[r²SCAN] Sc8IrAg2 in C2/m, No. 12: main component Vzz of the EFG tensor at Ag = -9.02 ×10²¹ V/m², asymmetry parameter of the electric field gradient at Ag = 0.37
[HSE] URuH6 in R-3m: calculated smallest direct gap = 2.42 eV
[r²SCAN] Pd9Pt2Au in P4/mmm, No. 123: total magnetic moment per atom = 0.25 μB per atom
[r²SCAN] Zr4RuRh3 in P4/mmm, No. 123: volume-specific absorption cross-section σ_abs/V of a small sphere in H₂O (400–700 nm) = 15 μm²/μm³, volume-specific absorption cross-section σ_abs/V of a small sphere in H₂O (700–1350 nm) = 6.9 μm²/μm³
[r²SCAN+rVV10 shifted to the HSE06 gap] RaSbO2I in Cmcm, No. 63: photon energy hν at the 1 per micron onset of direct absorption = 4.15 eV, calculated absorption onset energy minus bandgap = 0.73 eV, photon energy hν at the 10 per micron onset of direct absorption = 4.82 eV, direct absorption coefficient at 589 nm = 0.00 per μm, ideal solar cell efficiency for a 0.5 μm thick absorber with direct absorption only = 0.2 %
[r²SCAN+rVV10] C8H6Cl2CuN2 in C2/m: number of electrons in occupied 3d states per Cu atom = 9.3, occupied Cu 3d band centre relative to the VBM = -2.12 eV, number of electrons in occupied 2p states per C atom = 2.7, occupied C 2p band centre relative to the VBM = -5.11 eV, number of electrons in occupied 2p states per N atom = 3.5, occupied N 2p band centre relative to the VBM = -5.46 eV
[HSE] Zn5MnO4(BO3)2 in Pmc2_1, No. 26: calculated smallest direct gap = 0.19 eV
[r²SCAN + SOC] InSbO3 in R-3, No. 148: valence-band spin-splitting energy = 0.00 meV, α (VB spin splitting) = 0.00 eV Å, conduction-band spin splitting = 0.00 meV, CB spin-splitting coefficient α = 0.00 eV Å